Task: estimate the DFT (r2SCAN) result for Ru solute at the Σ5(310)[001] STGB in fcc Rh (one solute atom per 0.91 nm²) (remark: not checked against measurements).
Answer: solute segregation energy at the fracture surface, lowest-energy site of both surfaces, relative to a substitutional site in bulk Rh (negative means attraction to the surface) -0.09 eV

Task: estimate the DFT (r2SCAN) result for Cu segregant at the Ti-terminated Rh(111)/TiN(111) coincidence interface (one solute atom per 1.00 nm², matched at 16:13 surface cells, rotated by 13.9°, TiN strained by -0.4% and -0.4%) (remark: not checked against measurements; an idealized interface, with no sites tried inside the TiN; the conductor would break within itself first).
Answer: solute free-surface segregation energy, Rh fracture surface vs bulk Rh substitutional site (negative if favourable) -0.39 eV